We ran RPBE on r2SCAN+rVV10 geometries on a ferroelectric o-phase (Pca21) ZrO2 (001) layer between two grounded Ti-terminated TiN (111) contacts (8 cation planes thick, rock-salt TiN strained to fit the film, abrupt single-domain model, polarization counted from cubic fluorite, with 1/2 F added for each outermost cation at its top interface, at the top electrode) (remark: the same calculation in r2SCAN+rVV10 missed its lab check; a band edge is near the Fermi level in r2SCAN+rVV10, so carriers may spill into the film; electrons in the film probably pin an interface's barrier; includes any change in the interface's bonding) and found that its change in electron Schottky barrier height on polarization reversal (P away from minus toward the electrode) is -0.09 eV.

When (001)-oriented polar orthorhombic Hf0.5Zr0.5O2 (space group Pca2_1) between short-circuited (110)-oriented molybdenum electrodes (8 cation planes thick, ordered alloy, bcc Mo strained to fit the film, abrupt single-domain model, polarization counted from cubic fluorite, with Ru in place of the metal of the electrode's first plane at its top interface, at the top electrode) is calculated with LDA on r2SCAN+rVV10 geometries (remark: the same calculation in r2SCAN+rVV10 missed its lab check; an electrode reconstructed; includes any change in the interface's bonding), the change in electron Schottky barrier height on polarization reversal (P away from minus toward the electrode) is -0.66 eV.

When a wurtzite Al0.67Sc0.33N(0001) capacitor with short-circuited W(110) electrodes (8 cation planes thick, ordered alloy with zigzag chains of the rarer cation, bcc W strained to fit the film, abrupt single-domain model, with 1 N added for each outermost cation at its top interface, at the bottom electrode) is calculated with LDA on r2SCAN+rVV10 geometries (remark: the same calculation in r2SCAN+rVV10 missed its lab check; an electrode reconstructed; includes any change in the interface's bonding), the change in electron Schottky barrier height on polarization reversal (P away from minus toward the electrode) is -0.23 eV.

When (001)-oriented polar orthorhombic ZrO2 (space group Pca2_1) between short-circuited (110)-oriented molybdenum electrodes (8 cation planes thick, bcc Mo strained to fit the film, abrupt single-domain model, polarization counted from cubic fluorite, with 1/2 O added for each outermost cation at its top interface, at the bottom electrode) is calculated with TASK on r2SCAN+rVV10 geometries (remark: the same calculation in r2SCAN+rVV10 missed its lab check; includes any change in the interface's bonding), the change in electron Schottky barrier height on polarization reversal (P away from minus toward the electrode) is -0.05 eV.